Within DFT-r2SCAN, Al1 As2 In5 P4 (No. 1) (biaxial ε∥ = +1%, (010) plane) is found to have a volume of 25.9 Å3/atom. Cd4HgZnTe6 (P3m1) was studied in SG4, where its elastic-constant Debye temperature TD equals 155.9 K. Within DFT-r2SCAN, Cu4 N12 O1 P6 (No. 217) is found to have a volume of 11.1 Å3/atom. Within DFT-HSE06, K1 O4 Se1 (No. 2) (+2.25% axial strain in the [100] direction) is found to have a calculated electronic band gap of 5.70 eV. Cd1 K2 O4 Ti1 (No. 82) (shear strain of +2.25% between the [001] and [110] directions) was studied in DFT-r2SCAN, where its average electron effective mass equals 0.69 m₀. Within DFT-r2SCAN, beta-tridymite SiO2 (P63/mmc) (+1.2% shear strain between [1-100] and [0001]) (remark: doubtful) is found to have a hole eff. mass (directional harmonic avg.) of 1.471 m₀. C1 Li1 N1 (No. 62) (shear strain of +2.4% between the [001] and [010] directions) was studied in r²SCAN0, where its calculated electronic band gap equals 8.45 eV. Within DFT-HSE06, Ge4 Rh1 (No. 152) is found to have a volume of 17.3 Å3/atom. Within SG4, tetragonal TaRu is found to have a mean density of states in a window of roughly ±0.2 eV centred on EF of 0.979 states/eV per atom and a mean Fermi velocity ⟨vF⟩ of 4.925 10⁵ m/s. Within HSE12s, Cr1 Rh6 Y1 (No. 123) is found to have a calculated electronic band gap of 0.00 eV. Within ωB97X, Ge1 O8 Si1 Ti2 (No. 119) (keeping the Zr2SiGeO8 lattice) is found to have a strong optical absorption onset E_onset at 10 μm⁻¹ of 9.063 eV, a R(589 nm) of 8.823 %, a real refractive index (589 nm) of 1.845, an optical constant k at λ = 589 nm of 0.000, a real refractive index (193 nm) of 2.049 and an optical constant k at λ = 193 nm of 0.000. ordered Sn0.5Si2.5N4 (No. 82) was studied in PET-OMAD-S (machine-learned potential), where its elastic constant C44 equals 152.6 GPa, its Voigt-Reuss-Hill Poisson ratio ν_VRH equals 0.297, its empirical Vickers hardness estimate equals 16.39 GPa, its longitudinal wave velocity of the polycrystalline aggregate equals 9.451 km s⁻¹, its transverse wave speed cT in a polycrystalline solid equals 5.080 km s⁻¹ and its elastic-constant Debye temperature TD equals 772.0 K.